r2SCAN+rVV10 predicts that the reaction Zn-O-H* + LaCp3 → Zn-O-La(C5H5)2* + CpH (next cycle's ligand exchange; following O-H* + ZnMe2 → O-ZnMe* + CH4 and then O-ZnMe* + H2O → O-Zn(OH)* + CH4; the grafted Zn is bonded to one O and one OH of the surface) on α-cristobalite SiO2(101) slab with 4.9 single Si–OH groups per square nanometer of surface (1.63 nm² cell) (remark: other bonds change too) has a saddle-point distance R(H···C) of the bond formed in the reaction of 1.35 Å, a saddle-point distance R(La···O) of the bond formed in the reaction of 2.90 Å, a saddle-point distance R(O···H) of the bond broken in the reaction of 1.28 Å, a La-C distance at the transition state (a bond that the reaction breaks, shortest of 5) of 2.94 Å, a La-C distance at the transition state (a bond that the reaction breaks, longest of 5) of 3.15 Å and a TS imaginary frequency (lower bound) of 922 cm-1.